Q: What does HSE06 on r2SCAN geometries give for an O vacancy (charge +1; the missing O was bonded to 1 In, 1 Ga and 1 Zn; nearest metals Zn at 1.9 Å, Ga at 2.0 Å, In at 2.6 Å, Ga at 2.6 Å and In at 2.9 Å) in InGaZnO4 (amorphous) (remark: not checked against measurements; a learned potential made the glass; it may ionize in a larger cell; this form is never the stable one in HSE06)?
A: The standard deviation σ of the entire In, Ga and H hyperfine pattern in ESR is 87.3 mT, the overall ESR hyperfine broadening from In, Ga and H nuclei (standard deviation σ, single dominant nucleus excluded) is 20.1 mT and the participation ratio P of the spin distribution (~170-atom cell, whole cell = 1) is 0.034.